First-principles data

| compound | case | theory | remark | result |
|---|---|---|---|---|
| Ru(0001) with a (2×2) O adlayer at quarter-monolayer coverage in hcp hollows | band of the in-plane vibration of H bonded to three Ru (the lower in wavenumber of 2 such; one mode per cell) at the reacting site after the step MeOH → OMe* + H* (MeOH dissociates at a bond to H), 1.0 nm² cell | rev-vdW-DF2 | not checked against measurements; the product may have lower forms | surface-normal component of the infrared intensity per cell 0.0 km/mol |
| (001)-oriented rock-salt MgO/ZnO superlattice | 3 and 1 cation planes in turn, stress-free | LDA | not checked against measurements | formation energy from 0.75 MgO (rock salt) + 0.25 ZnO (wurtzite) 46.5 meV per formula unit |